First-principles data

When the first transition state in the aqueous cleavage of the Si-N bond of SiF2-NH in the ring SiF2NH(SiH2NH) (a cluster model of silicon nitride) by OH⁻ (3 further explicit waters, etchant at 1 mol/L, associative path; at this point: Si-O forms and H transfer) is calculated with ωB97M-V/SMD//B3LYP-D4, the Si-N Wiberg bond order (bond to the leaving group) is 0.80, the intrinsic atomic orbital charge on the central Si is 1.93 e, the intrinsic atomic orbital charge on the leaving N is -1.21 e and the Si-O Wiberg bond order (forming bond) is 0.05.

When Ptᵢ in orthorhombic ordered Mg₀.₅Zn₀.₅O (Pmc2₁) (atomically ordered alloy, each species in equilibrium with its pure elemental phase) is calculated with r2SCAN with HSE06 band edges (remark: a lower state may be missing; not checked against measurements), the formation energy with Fermi level in mid gap is 4.39 eV and the most stable charge with Fermi level in mid gap is 1 e.